Computed values

Zr(NMe2)4 adsorbed on 4H-SiC(0001), with one H on each top Si atom, molecular adsorption, coverage 1.02 nm⁻² / r2SCAN+rVV10 / shortest adsorbate-surface H···H contact (non-bonded): 2.33 angstrom / largest adsorption-induced change in Zr-N bond length: 0.015 angstrom